compound; symmetry; system; functional; remark; result
Fe3Ge; Fm-3m, #225; nonmagnetic calculation; DFT-LDA; -; "D(E) averaged from about 0.2 eV below to about 0.2 eV above EF 3.170 states/eV per atom; mean carrier speed at the Fermi energy 1.018 10⁵ m/s"
TaW7; C2/m, #12; ε_[100] = -0.8%, uniaxial; HSE; -; "D(E) averaged from about 0.2 eV below to about 0.2 eV above EF 0.267 states/eV per atom; energy relative to the unstrained structure 1.095 meV per atom; uniaxial stress σ (positive in tension) -3.057 GPa"
W3Ni; Pm-3n, #223; in the Cr3Ni lattice; GGA-PBEsol; -; "D(E) averaged from about 0.2 eV below to about 0.2 eV above EF 0.645 states/eV per atom; maximum site-projected spin moment 0.000 Bohr magnetons"
SrMg2Cd6; Immm, #71; -; HSE; doubtful; D(E) averaged from about 0.2 eV below to about 0.2 eV above EF 0.265 states/eV per atom
WReS2Se2; P3m1, #156; -; rev-vdW-DF2; -; D(E) averaged from about 0.2 eV below to about 0.2 eV above EF 0.529 states/eV per atom
HfFe2Al; Fm-3m, #225; uniaxial ε_[110] = +2%, ε⊥ = 0; HISS; -; "D(E) averaged from about 0.2 eV below to about 0.2 eV above EF 0.360 states/eV per atom; degree of spin polarisation around EF -99.11 %; maximum site-projected spin moment 0.700 Bohr magnetons"
CrCo8; I4/mmm, #139; -; r²SCAN; doubtful; "D(E) averaged from about 0.2 eV below to about 0.2 eV above EF 0.797 states/eV per atom; degree of spin polarisation around EF -41.81 %; maximum site-projected spin moment 1.738 Bohr magnetons"
CsIrF6; R-3m, #166; uniaxial ε_[0001] = +1.5%, ε⊥ = 0; r²SCAN; doubtful: the average over energy may be far from the value at the Fermi level itself, and can even change the other way; D(E) averaged from about 0.2 eV below to about 0.2 eV above EF 0.983 states/eV per atom
Hf3CoNi2Si3; P3m1, #156; -; HSE; -; D(E) averaged from about 0.2 eV below to about 0.2 eV above EF 0.345 states/eV per atom
Nb2V3Mo; R-3m, #166; in the Nb2Cr3Mo lattice; HSE; -; D(E) averaged from about 0.2 eV below to about 0.2 eV above EF 0.384 states/eV per atom
Ni4AuIn; C2/m, #12; in the Pd4AuIn lattice; vdW-DF-C09; -; "D(E) averaged from about 0.2 eV below to about 0.2 eV above EF 1.794 states/eV per atom; degree of spin polarisation around EF -57.61 %; maximum site-projected spin moment 0.349 Bohr magnetons"
KRuO3; P21/m, #11; -; DFT-LDA; -; "D(E) averaged from about 0.2 eV below to about 0.2 eV above EF 0.616 states/eV per atom; degree of spin polarisation around EF -2.03 %; maximum site-projected spin moment 0.072 Bohr magnetons"
Sc3AsSeS; Imm2, #44; (001)-plane biaxial strain: -1%; HSE12s; -; D(E) averaged from about 0.2 eV below to about 0.2 eV above EF 0.356 states/eV per atom
PtSn4-type IrSn4; -; ε_[001] = +2%, uniaxial; r2SCAN+rVV10; doubtful; D(E) averaged from about 0.2 eV below to about 0.2 eV above EF 0.385 states/eV per atom
CaYZn2Ga2; P-3m1, #164; (0001)-plane biaxial strain: +2%; HSE; -; D(E) averaged from about 0.2 eV below to about 0.2 eV above EF 0.323 states/eV per atom
Y2OsPt3Si4; P-4m2, #115; (001)-plane biaxial strain: +2.4%; WC; -; D(E) averaged from about 0.2 eV below to about 0.2 eV above EF 0.319 states/eV per atom
NbRu3; I4/mmm, #139; ε_[001] = -3.6%, uniaxial; optB88-vdW; -; "D(E) averaged from about 0.2 eV below to about 0.2 eV above EF 1.143 states/eV per atom; mean carrier speed at the Fermi energy 4.202 10⁵ m/s; energy relative to the unstrained structure 15.24 meV per atom; uniaxial stress σ (positive in tension) -8.404 GPa"
Ti3MoCu2; P-3m1, #164; -; GGA-PBEsol; -; D(E) averaged from about 0.2 eV below to about 0.2 eV above EF 1.085 states/eV per atom
ordered TaW0.2Mo0.8; P4/mmm, #123; -; r2SCAN+rVV10; -; D(E) averaged from about 0.2 eV below to about 0.2 eV above EF 0.710 states/eV per atom
Sn; C2/m; -; DFT-LDA; -; D(E) averaged from about 0.2 eV below to about 0.2 eV above EF 0.040 states/eV per atom
UPtGa5; P4/mmm, #123; -; r²SCAN; not the ground state; "D(E) averaged from about 0.2 eV below to about 0.2 eV above EF 0.840 states/eV per atom; degree of spin polarisation around EF 66.63 %"
PtV2S6; C2/m, #12; ε_[010] = +2%, uniaxial; rVV10; -; "D(E) averaged from about 0.2 eV below to about 0.2 eV above EF 0.206 states/eV per atom; energy relative to the unstrained structure 3.319 meV per atom; uniaxial stress σ (positive in tension) 2.843 GPa"
theta-TaN; P-6m2, #187; (10-10)-plane biaxial strain: -2.4%; revTPSS; -; D(E) averaged from about 0.2 eV below to about 0.2 eV above EF 0.028 states/eV per atom
ordered Sc2Si0.5Ge0.5Se; P2/m, #10; -; GGA-PBEsol; -; D(E) averaged from about 0.2 eV below to about 0.2 eV above EF 0.253 states/eV per atom
Co4PtAl5; P4/mmm, #123; (001)-plane biaxial strain: -1.6%; SG4; -; "D(E) averaged from about 0.2 eV below to about 0.2 eV above EF 0.309 states/eV per atom; energy relative to the unstrained structure 5.406 meV per atom; direction-averaged in-plane stress σip (positive for tension) -4.691 GPa"
BaAu2AlSn; P4/nmm; -; GGA-PBEsol; -; D(E) averaged from about 0.2 eV below to about 0.2 eV above EF 0.565 states/eV per atom
LaZnSi2; P21/m, #11; uniaxial ε_[100] = +1.5%, ε⊥ = 0; AM05; -; D(E) averaged from about 0.2 eV below to about 0.2 eV above EF 0.368 states/eV per atom
Ge2S3Te; -; sheet, -1.6% biaxial strain in its plane; r2SCAN+rVV10; -; D(E) averaged from about 0.2 eV below to about 0.2 eV above EF 0.223 states/eV per atom
Hf4Si2GeZn; P-6m2, #187; -; mBEEF; -; D(E) averaged from about 0.2 eV below to about 0.2 eV above EF 0.513 states/eV per atom
NbPt3; Pmmn, #59; (001)-plane biaxial strain: -1%; MS-PBEl; -; D(E) averaged from about 0.2 eV below to about 0.2 eV above EF 0.612 states/eV per atom
C11b Cr2Al; -; ε_[100] = +1%, uniaxial; GGA-PBEsol; -; "D(E) averaged from about 0.2 eV below to about 0.2 eV above EF 0.856 states/eV per atom; mean carrier speed at the Fermi energy 2.716 10⁵ m/s; energy relative to the unstrained structure 1.096 meV per atom; uniaxial stress σ (positive in tension) 2.849 GPa"
TiNb5Si3; R3, #146; -; GGA-PBEsol; -; D(E) averaged from about 0.2 eV below to about 0.2 eV above EF 0.505 states/eV per atom